DFT results

With r²SCAN, we obtain for the (11-20) surface of Sc7IrBr12 (space group R-3) a CO adsorption energy using the regularized-restored SCAN (r²SCAN) functional of -0.58 eV.